Calculated properties

When a Cr_Ga center in α-gallia is calculated with hybrid DFT (HSE06) (remark: less sure for a partly filled d or f shell; the host's gap may be too narrow; this method missed its lab check), the (+2/+3) charge transition level above the VBM is 0.34 eV, the (+2/+3) charge transition level below the CBM is 4.29 eV, the (+1/+2) charge transition level above the VBM is 0.72 eV, the (+1/+2) charge transition level below the CBM is 3.91 eV, the (0/+1) charge transition level above the VBM is 1.44 eV and the (0/+1) charge transition level below the CBM is 3.19 eV.
When HF attack on a VO(OH)2-OVO(OH)2 cluster representing V2O5 with V–O bond rupture in aqueous medium (plus 3 explicit H2O, etchant conc. 1 M, route beginning with attachment of the incoming group to the metal) is calculated with r2SCAN-D4/SMD//B3LYP-D4 (remark: this method missed its lab check; the change with temperature is unreliable; the metal has fewer neighbors than in many solids, so may react far more easily than its film; the metal may hold too few waters; ωB97M-V's barriers on metals are below measured ones; forms with a further bridge, which can be much lower, were left out), the log10(k_Eyring/s⁻¹) per bond at 80 °C with 1 mol/L etchant is 3.7.
We ran harmonic transition-state theory on RPBE//rev-vdW-DF2 on the reaction SiH3I* → SiH3* + I* on Ni/Si-terminated NiSi(111) (remark: the saddle is mainly another motion than the bond's breaking; the reactant is unbound in this method, so this means little) and found that its log10(k1/s⁻¹), forward step, T = 200 °C is 8.2, its log10(k1/s⁻¹), forward step, T = 300 °C is 8.8 and its log10(k1/s⁻¹), forward step, T = 400 °C is 9.2.
We ran CCSD(T)//ωB97X-D3(BJ) on Ru(CO)3⁻ formation by electron attachment to gas-phase RuBr(CO)3 with loss of a neutral bromine atom (remark: not checked against measurements) and found that its 0 K thermochemical limit for the reaction is 1.16 eV.
When the etch step (*Ge)2(*SiH)GeH + HCl(g) → (*Ge)(*SiH)GeHCl + *GeH (HCl breaking the Ge-Ge back bond) on (100)-(2×1) Si0.5Ge0.5 with one H on each dimer atom (1.22 nm² surface cell) is calculated with r2SCAN+rVV10 (remark: not checked against measurements; one random arrangement of the alloy), the initial-state adsorption energy E_ads (negative values indicate binding) is -0.20 eV and the product energy with respect to the separated reactants is 0.09 eV.
We ran HSE06 on r2SCAN geometries on an O atom (bonded to 1 In, 1 Ga and 2 Zn at 1.83 to 2.63 Å) in amorphous InGaZnO4 quenched at 3 K/ps (sample 8, generated by quenching, no defect introduced) (remark: such values missed their lab check; a learned potential made the glass) and found that its oxygen-17 quadrupolar coupling C_Q is -4.46 MHz.
We ran DFT (r2SCAN) on interstitial H in the Si3N4/Si(001) interface region (0.3 Å into the Si from interface 2, bonded to 1 N at charge +1, bonded to 1 N at charge -1) (remark: one site in one model; the H stays a proton, with its electrons on the stack's own atoms; the same calculation in HSE06 missed its lab check) and found that its effective correlation energy U_eff at charge state 0 is 0.41 eV.
We ran HSE06-D3(BJ)//r2SCAN+rVV10 on the reaction O-[C3H9Si]* + MoCl5 → O-MoCl4* + [C3H9Si]Cl at a full inhibitor layer of (dimethylamino)trimethylsilane (bound by SiMe3(NMe2) + H* → SiC3H9* + C2H7N; 2.8 per nm²), less one molecule per cell, on Cu2O(100) with 5.6 bridging OH per nm² (a model of copper's native oxide) (1.43 nm² cell) (remark: not checked against measurements; an unconfirmed saddle; its electronic state is in doubt) and found that its transition-state energy relative to the separated reactants is 0.19 eV and its transition-state energy relative to the adsorbed state is 2.35 eV.
We ran r2SCAN+rVV10 on a full inhibitor layer of butanoic acid (bound by nPrCOOH + OH* → C4H7O2* + H2O) on amorphous Al2O3 with 7.2 OH/nm² (1.11 nm² supercell, coverage of 4.5 molecules/nm²) (remark: one patch of a glass that a learned potential made; the slab has a lower form) and found that its mean O–Al bond distance between adsorbate and surface is 1.91 Å, its mean C–Al bond distance between adsorbate and surface is 2.37 Å, its mean Bader charge of the largest adsorbed fragment of a molecule is -0.88 e and its Δμz of the cell relative to the uninhibited surface, with z along the outward normal and positive meaning positive end outward is 0.48 e Å.
When wurtzite AlN with Zn on 16.7% of the cation sites and Ge on 16.7% of the cation sites (stress-free, one quasi-random Al32Zn8Ge8N48 cell) is calculated with r2SCAN+rVV10, the mass density ρ is 4.260 g/cc, the effective polar phonon frequency (⊥ c) is 613 cm⁻¹ and the effective frequency of polar phonons polarised along c is 581 cm⁻¹.
We ran rev-vdW-DF2 on the elementary step Al(C2H5)3F* + IrF5* → Al(C2H5)2F* + Ir(C2H5)F5* on Al/Ir-terminated IrAl(110) (remark: this method missed its lab check; a bond is so stretched that an adsorbate may be little more than its pieces; a lower path, on which other bonds change too, may exist; a lower minimum lies just before the saddle; only an estimate, as no saddle converged; further bonds break past the saddle) and found that its ETS − EIS, with the reactants adsorbed separately as the initial state is 2.21 eV.
When the gas-phase electron-impact dissociative ionization TaF5(OH2) + e⁻ → F⁺ + TaF4(OH2) + 2e⁻ is calculated with ωB97M-V//ωB97X-D3(BJ) (remark: not checked against measurements), the 0 K thermochemical limit for the reaction is 23.65 eV.